The (11-20) face of InGa2Sb2As (P3m1, no. 156) (film thickness 6.5 Å) was studied in DFT-PBEsol, where its average nearest-neighbor distance equals 2.596 Å, its slab thickness between the outermost nuclei equals 5.233 Å and its shortest nearest-neighbor distance equals 2.465 Å.
Within DFT-PBEsol, a (110)-oriented film of W (ca. 9 Å thick, outermost tungsten exchanged for tantalum) is found to have an average nearest-neighbor distance of 2.728 Å, a z_max − z_min of the atomic positions of 6.731 Å and a d_NN between a substituted site and the rest of the film of 2.750 Å.
The (11-20) face of Ge5Si2C (P3m1, no. 156) (film thickness 3.8 Å) was studied in DFT (LDA), where its average nearest-neighbor distance equals 2.144 Å, its slab thickness between the outermost nuclei equals 2.715 Å and its shortest nearest-neighbor distance equals 1.785 Å.
The (100) face of CsZr2As2 (I4/mmm, no. 139) (film thickness 9.1 Å) was studied in DFT-PBEsol, where its average nearest-neighbor distance equals 2.859 Å, its slab thickness between the outermost nuclei equals 6.932 Å and its shortest nearest-neighbor distance equals 2.556 Å.
Within DFT-PBEsol, the (100) face of PtNiGe2 (Pmn21, no. 31) (film thickness 7.2 Å) is found to have an average nearest-neighbor distance of 2.383 Å, a slab thickness between the outermost nuclei of 5.655 Å and a shortest nearest-neighbor distance of 2.306 Å.
The (010) face of TaMo4 (Fmmm, no. 69) (film thickness 8.9 Å) was studied in DFT (LDA), where its average nearest-neighbor distance equals 2.664 Å, its slab thickness between the outermost nuclei equals 6.848 Å and its shortest nearest-neighbor distance equals 2.643 Å.
The (111) face of VPt3 (Pm-3m, no. 221) (film thickness 6.8 Å) was studied in DFT-PBE, where its average nearest-neighbor distance equals 2.701 Å, its slab thickness between the outermost nuclei equals 4.476 Å and its shortest nearest-neighbor distance equals 2.692 Å.
Within DFT-PBEsol, the (0001) face of AuAg3 (P63/mmc, no. 194) (film thickness 4.7 Å) is found to have an average nearest-neighbor distance of 2.866 Å, a slab thickness between the outermost nuclei of 2.398 Å and a shortest nearest-neighbor distance of 2.865 Å.
Within DFT-PBE, the (010) face of BaSeS (Cc, no. 9) (film thickness 7.4 Å) is found to have an average nearest-neighbor distance of 2.582 Å, a slab thickness between the outermost nuclei of 5.659 Å and a shortest nearest-neighbor distance of 2.258 Å.
The (001) surface of rock-salt PbTe (Fm-3m) (9.7 Å film) was studied in DFT-PBEsol, where its average nearest-neighbor distance equals 3.131 Å, its slab thickness between the outermost nuclei equals 6.367 Å and its shortest nearest-neighbor distance equals 3.079 Å.
Within DFT-PBE, the (100) face of La4Y2O9 (C2/m, no. 12) (film thickness 13.5 Å) is found to have an average nearest-neighbor distance of 2.293 Å, a slab thickness between the outermost nuclei of 12.83 Å and a shortest nearest-neighbor distance of 2.140 Å.
Within DFT-PBEsol, the (110) face of PbSn4Se5 (I4/mmm, no. 139) (film thickness 9.0 Å) is found to have an average nearest-neighbor distance of 2.907 Å, a slab thickness between the outermost nuclei of 5.989 Å and a shortest nearest-neighbor distance of 2.867 Å.
Within DFT-PBE, the (10-10) face of MoC (P63/mmc, no. 194) (film thickness 5.0 Å) is found to have an average nearest-neighbor distance of 2.104 Å, a slab thickness between the outermost nuclei of 3.724 Å and a shortest nearest-neighbor distance of 2.091 Å.
Within DFT-PBE, a 2D slab of Ta2Nb2Se3STe4 is found to have an average nearest-neighbor distance of 2.615 Å, a z_max − z_min of the atomic positions of 3.961 Å, an a of 7.042 Å, a lattice constant b of 12.32 Å, an average nearest-neighbor distance around Se (CN = 3) of 2.602 Å and an average nearest-neighbor distance around S (CN = 3) of 2.450 Å.
A sheet of GeSb2Se2Te2 (R3m) (2 layers) was studied in rev-vdW-DF2, where its average nearest-neighbor distance equals 2.872 Å, its z_max − z_min of the atomic positions equals 24.13 Å and its average layer-to-layer distance equals 13.42 Å.
Within PBE+D3(BJ), a 2D slab of BiSbTe3 (R3m, no. 160) (3-layer slab) is found to have an average nearest-neighbor distance of 3.058 Å, a z_max − z_min of the atomic positions of 27.64 Å and an average layer-to-layer distance of 10.09 Å.